LAK on r2SCAN geometries run on amorphous Ga-Zn-O with Ga:Zn = 1:5, Zn atom (bonded to 4 O at 1.92 to 2.08 Å) (the higher in coupling of 2 such), defect-free, quenched sample 6 (remark: such values missed their lab check; a learned potential made the glass) finished: C_Q(⁶⁷Zn) = 23.3 MHz
r2SCAN on HSE06 geometries run on wurtzite GaN (P63mc), Sc on Ga's site next to a vacancy of Ga, charge -1, spin 1, about Cs symmetry, nucleus: N with 2 Ga at 1.85 Å and 1 Sc at 1.97 Å, 3.4 Å from the atom with the most spin (remark: in a test radical the isotropic part was over 25% off the all-electron value) finished: isotropic part of the nitrogen-14 hyperfine tensor = 5.62 MHz, ¹⁴N anisotropic hyperfine constant b (A∥ = a + 2b) = 2.57 MHz
PBE0-D3(BJ)//ωB97X-D3(BJ) (ωB97X-V for some structures) run on gas-phase reaction Ni(CH2CHCH2)2 + SiH3N(CH3)2 → Ni(CH2CHCH2)(N(CH3)2) + SiH3CH2CHCH2 (remark: not checked against measurements) finished: enthalpy of the singlet transition state for step 2 of 2 relative to the separated reactants at 298 K = 93.2 kJ/mol
r2SCAN ΔSCF on r2SCAN+rVV10 geometries run on bare (111)-oriented aluminum surface, F atom (bonded to Al of the surface; one of 3 alike) of reacted SF6 (split into F3S (with no bond to the surface) and 3 × F (on Al)), coverage 0.91 per nm² (remark: not checked against measurements; other products may be lower) finished: ΔBE(F 1s) vs. F bonded to S in SF6(g) (adsorbate-free surface work function Φ added) = -6.94 eV, F 1s BE shift, initial-state part (adsorbate-free surface WF added, reference: F bonded to S in gas-phase SF6) = -3.66 eV, F 1s BE shift due to final-state effects, referenced to F bound to S in SF6 vapor (WF of the adsorbate-free surface added to the BE) = -3.28 eV
r²SCAN run on amorphous Ga-Zn-O with Ga:Zn = 1:1, O atom (bonded to 2 Ga and 2 Zn; to 2 Ga and 1 Zn without the defect; 2.78 Å from the defect) at interstitial H (charge -1; as H on metal; nearest metals Zn at 1.7 Å, Zn at 1.8 Å, Ga at 3.0 Å, Ga at 3.1 Å and Ga at 3.1 Å) (remark: such values missed their lab check; a learned potential made the glass; usually not the lowest form at this charge) finished: ¹⁷O quadrupolar coupling constant C_Q = 4.27 MHz, EFG asymmetry parameter η = 0.50
HISS + one-dimensional multiphonon theory with HSE06 coupling run on rutile titanium(IV) oxide (P4_2/mnm, tetragonal), gold substituting for titanium, net spin 1 μB at charge -2 and 0 μB at charge -3, in a metastable form at charge -2 (remark: depends on the cell's size; a lower state was found; such values missed their lab check badly, and real capture can be far faster) finished: σn (direct multiphonon, 300 K, q = -2) = 1.2e-15 cm²
PBEsol ΔSCF on r2SCAN+rVV10 geometries run on β-Si3N4(0001) surface with 6.0 NH2 and 6.0 NH groups per nm², N atom (in a molecule with no bond to the surface; bonded to 2 C and Hf; accepting an H bond from N; one of 4 alike) of intact adsorbed Hf(NMe2)4, coverage 0.67 per nm² (remark: not checked against measurements) finished: ΔEB(N 1s) vs. N bonded to 2 C and 1 Hf in Hf(NMe2)4(g) = -0.72 eV
r2SCAN molecular dynamics run on bare cubic TaN(100), recoil ejection of N from the surface, kick 25° from the outward normal at a random open azimuth to the N atom, which has 5 N-Ta bonds to the surface and is outermost, 0.77 nm² cell at 0 K, one trajectory after a recoil of 10.02 eV finished: N kinetic energy perpendicular to the surface at 73.92 fs = 0.27 eV
transition-state theory on r2SCAN+rVV10 run on amorphous Al2O3 film surface carrying 7.2 fluorine atoms per nm², ligand transfer F* + B(CH3)3 → CH3* + BF(CH3)2, which hands CH3 to a top Al atom (originally bonded to 2 O and 2 F), 1.11 nm² cell (remark: this method missed its lab check on barriers; one patch of a glass that a learned potential made; the products lie above the transition state; the surface is metastable, as it has a lower form) finished: lg(r/s⁻¹) per free surface site at 150 °C, starting from the gas at a pressure of 1 Torr = -3.0, lg(r/s⁻¹) per free surface site at 250 °C, starting from the gas at a pressure of 1 Torr = -2.5, lg(r/s⁻¹) per free surface site at 350 °C, starting from the gas at a pressure of 1 Torr = -2.1, log10 k_ads→TS (s⁻¹) at 150 °C, adsorbed state as reactant = 3.6, log10 k_ads→TS (s⁻¹) at 250 °C, adsorbed state as reactant = 5.0, log10 k_ads→TS (s⁻¹) at 350 °C, adsorbed state as reactant = 6.0
r2SCAN+rVV10 with PBEsol's Born charges and ε∞ run on Nd/Al co-doped SrTiO3 perovskite (6 Nd replacing Sr and 6 Al replacing Ti per 8 f.u.), one quasi-random cell, stress-free, space group Amm2, pseudocubic axes a ≤ b ≤ c, single domain at 0 K and fixed strain (remark: this method missed its lab check; omits the quantum motion that keeps real SrTiO3 non-polar) finished: average total (electronic + ionic) dielectric constant = 28.3, static dielectric constant along a = 31.2, static permittivity εb = 26.9, static permittivity εc = 26.9
r²SCAN run on amorphous In-Ga-O with In:Ga = 2:1, O atom (bonded to 2 In and 2 Ga; 2.61 Å from the defect) at an O vacancy (charge 0; the missing O was bonded to 2 In and 1 Ga; nearest metals In at 1.7 Å, Ga at 1.9 Å, In at 2.4 Å, In at 3.4 Å and In at 3.4 Å) (remark: such values missed their lab check; a learned potential made the glass; it may ionize in a larger cell) finished: ¹⁷O quadrupolar coupling constant C_Q = 2.11 MHz, EFG asymmetry parameter η = 0.41
rev-vdW-DF2 run on Si(100)-(2×1), with one OH and one H on each dimer, and every OH on the same side of the row, band of the antisymmetric Hf-Cl stretch of Cl bonded to Hf (one mode per cell) at the reacting site after the step O-H* + O-HfCl3* → (O)2HfCl2* + HCl (earlier: HfCl4 binds at O-H and loses Cl as HCl), 1.2 nm² cell (remark: the product may have lower forms) finished: average length of the stretching bonds = 2.340 angstrom
r2SCAN molecular dynamics run on (0001) surface of α-quartz SiO2 with 9.7 geminal silanols per nm², after 6.3 OH/nm² have been substituted by F, one impact of a neutral 25 eV Ar atom, incident along the normal, on a line that passes 0.42 Å from F at the top and 1.70 Å from H 0.1 Å below the top, slab at 0 K (remark: the total energy wasn't well conserved; one trajectory, not a mean) finished: energy of the most energetic Si recoil in the target = 4.43 eV, energy of the most energetic O recoil in the target = 4.27 eV, energy of the most energetic H recoil in the target = 0.27 eV, energy of the most energetic F recoil in the target = 9.96 eV
PBEsol on r2SCAN geometries run on iridium(IV) oxide (P4_2/mnm, tetragonal), magnesium substituting for iridium, rich limits set by the pure elements or spontaneous vacancies, ignoring other compounds (remark: not checked against measurements) finished: defect formation energy of dissolved Mg, Ir-rich chemical potentials, bulk Mg reference = -3.93 eV, defect formation energy of dissolved Mg, O-rich chemical potentials, bulk Mg reference = -6.59 eV
RPBE run on wolfram (Im-3m, cubic), tantalum-vacancy complex, in the lowest form on its migration path (remark: the same calculation in PBEsol missed its lab check) finished: relaxation volume = -3.6 Å³
r2SCAN ΔSCF on r2SCAN+rVV10 geometries run on pristine monoclinic HfO2(001), Si atom (bonded to 2 N and 2 C) of intact adsorbed SiMe2(NMe2)2, coverage 0.95 per nm² (remark: not checked against measurements; the surface is metastable, as it has a lower form; a bond of the surface opens) finished: silicon 2p3/2 binding energy minus that of silicon bonded to 2 nitrogen and 2 carbon atoms in gaseous SiMe2(NMe2)2 = 0.84 eV, initial-state part of the Si 2p3/2 shift (relative to Si bonded to 2 N and 2 C in gaseous SiMe2(NMe2)2) = 1.79 eV, final-state (screening) part of the Si 2p3/2 shift (relative to Si bonded to 2 N and 2 C in gaseous SiMe2(NMe2)2) = -0.95 eV
r2SCAN on r2SCAN+rVV10 geometries run on GeS2 in the amorphous state, one Xe atom, at one cell's bottleneck, centred 2.39 Å from the nearest atom of the undisturbed glass, closest contact Xe to S 3.21 Å (remark: not checked against measurements; a learned potential made the glass; the top is approximate, as no saddle converged) finished: permeation barrier (highest point on the lowest-barrier path through the glass, relative to the free gas) = 1.30 eV, ETS − E_min for diffusion (TS: highest point of the easiest path through the glass, min: lowest-energy site) = 1.42 eV
r²SCAN run on molybdenum (Im-3m, cubic), substitutional-interstitial Mn-H pair (Mn on the Mo site), 108-site supercell, 3.62 Å apart, sharing 1 host neighbour, H beside 4 Mo (remark: the functionals find different magnetic states; this functional magnetizes the host in some of these cells, perhaps spuriously) finished: μ(Mn) = 3.46 Bohr magnetons, μ(H) = 0.00 Bohr magnetons
r²SCAN run on F at the Cu(111)/3C-SiC(111) coincidence interface with Si-terminated SiC, one solute atom per 0.72 nm², matched at 13:9 surface cells, rotated by 13.9°, SiC strained by -1.4% and -1.4% (remark: not checked against measurements; an idealized interface, with no sites tried inside the SiC) finished: energy change on moving the solute from a substitutional site in bulk Cu to the most stable segregation site = -2.40 eV
B3LYP-D4/C-PCM with no outer waters run on [InI2(H2O)4]⁺(aq), distorted octahedral, singlet finished: internuclear distance of the In–I bond = 2.784 angstrom, shortest In–OH2 bond length = 2.295 angstrom, longest In–water bond distance = 2.304 angstrom
HSE06 run on an O vacancy near the interface of Al2O3 on In-terminated InP(001), 4.6 Å into the amorphous Al2O3 from interface 1, the upper cation-terminated (001) face of InP against Al2O3, at a site bonded to 3 Al (remark: one site in one model; one charge is only metastable; a charge may be bound only by the small cell; this method missed its lab check) finished: (+1/0) charge transition level above the VBM of InP = 2.53 eV, Ec − E(+1/0), InP = -1.21 eV, (+1/0) charge transition level above the VBM of amorphous Al2O3 = 4.03 eV, separation between the amorphous Al2O3 conduction-band edge and the +1/0 trap level, EC − Et = 1.40 eV
RPBE on rescaled r2SCAN geometries run on TiSi2 (Cmcm), I trapped at a vacancy of Si, the lowest of the inequivalent Si sites, I next to 4 Ti and 8 Si, including the vacancy's formation, I taken from I2 gas, removed Si referred to the pure element (remark: not checked against measurements) finished: solution energy E_sol excluding zero-point energy = 4.32 eV, energy of dissolution (r2SCAN ZPVE included) = 4.34 eV
one-shot HSE06 on r2SCAN+rVV10 orbitals and geometries run on a free-standing (110) film of 6 cation layers cut from rutile (P42/mnm) TiO2, 2×1 cell, bare, doped with 1 La for Ti and 1 interstitial H per 38 Å² cell, dopants in the second cation layer (remark: not checked against measurements; the k-mesh can miss a band edge) finished: dopant-side surface ionization potential = 8.73 eV, IE (face away from the dopants) = 8.25 eV
rev-vdW-DF2 run on outdiffusion of atomic nitrogen at the nickel/silicon-terminated NiSi(010) surface, axes b < a < c, 1.7 N atoms/nm², from its most stable site 2.15 to 4.3 Å deep to that up to 2.15 Å deep (remark: not checked against measurements; run without spin, though it may be magnetic; the saddle leads to a state with a displaced host atom; not the effective barrier, as the route passes a lower minimum that would trap the atom) finished: transition-state energy relative to the initial state, excluding zero-point energy = 0.42 eV